DFT-LDA gives W₂CrPdN (space group P4/mmm, No. 123) an electronic DOS in a window of about ±0.4 eV centered on the Fermi energy of 0.924 states/eV per atom.
r2SCAN meta-GGA gives a neutral S self-interstitial in WVS₂Se₂ (space group Pm, No. 6) (24-atom supercell) an electronic DOS in a window of about ±0.4 eV centered on the Fermi energy of 0.243 states/eV per atom, a spin polarisation near the Fermi level of -27.93 %, a total spin magnetic moment of the cell of 3.605 μ_B and a largest on-site spin moment of 0.953 μ_B.
DFT (PBEsol) gives a neutral Zr vacancy in SnZr₂MoS₈ (space group C2/m, No. 12) (24-atom supercell) an electronic DOS in a window of about ±0.4 eV centered on the Fermi energy of 0.391 states/eV per atom.
r2SCAN meta-GGA predicts that Nb substituting for Sc in ScZrRuIr (space group F4̄3m, No. 216) (substitution level 1/8) has an electronic DOS in a window of about ±0.4 eV centered on the Fermi energy of 0.547 states/eV per atom.
DFT (PBEsol) gives MgTi₂O₄ (space group I4₁/amd, No. 141) an electronic DOS in a window of about ±0.4 eV centered on the Fermi energy of 0.571 states/eV per atom.
r2SCAN meta-GGA gives HfZr2NbN4 (space group P4/mmm) an electronic DOS in a window of about ±0.4 eV centered on the Fermi energy of 0.320 states/eV per atom.
MS1 gives Fe substituting for Cu (next to 4 Ag and 8 Al) in AgCu₃Al₁₂ (space group Fmmm, No. 69) (substitution level 1/6) an electronic DOS in a window of about ±0.4 eV centered on the Fermi energy of 0.316 states/eV per atom.
r2SCAN meta-GGA predicts that LaLu3Ni4Sn2 (space group Amm2) has an electronic DOS in a window of about ±0.4 eV centered on the Fermi energy of 0.580 states/eV per atom and an E_mix (ref. La₂Ni₂Sn and Lu₂Ni₂Sn, both P4/mbm) of 20.75 meV per atom.